DFT results

Ni0.5Mg1.5GeO4 (space group Fd-3m), random alloy; r2SCAN+U; volume: 10.0 Å³ per atom
Ti(AsO4)F (space group C2/c), (111) surface, ending in O over F and AsO, from the bulk band edges; hybrid DFT (HSE06); electron affinity: 6.13 eV
BaSrZn₂O₂Se₂ (space group P3m1), Li_Sr center, in the growth limit that most favours this defect; r2SCAN with HSE06 band edges (remark: further charges may be stable); formation energy with Fermi level at valence band top (charge +1): 2.92 eV; formation energy with Fermi level at valence band top (charge 0): 2.05 eV; formation energy with Fermi level at valence band top (charge -1): 2.82 eV
KLaS₂ (space group R3̄m), Kᵢ center, in the growth limit that most favours this defect; r2SCAN+rVV10 with HSE06 band edges; formation energy with Fermi level in mid gap: 0.27 eV